DFT results

Within r2SCAN molecular dynamics, the recoil ejection of As from the surface of uncovered GaAs(110) substrate (kick along the outward normal to the As atom, which has 3 As-Ga bonds to the surface and is outermost, 1.35 nm² cell at 0 K, one trajectory after a recoil of 7.916 eV) is found to have an outward z-displacement of As at time 13.18 fs of 0.58 Å, an outward z-displacement of As at time 24.25 fs of 1.03 Å, an outward z-displacement of As at time 39.73 fs of 1.56 Å, an outward z-displacement of As at time 58.73 fs of 2.07 Å, an outward z-displacement of As at time 81.86 fs of 2.56 Å and an outward z-displacement of As at time 109.38 fs of 3.01 Å.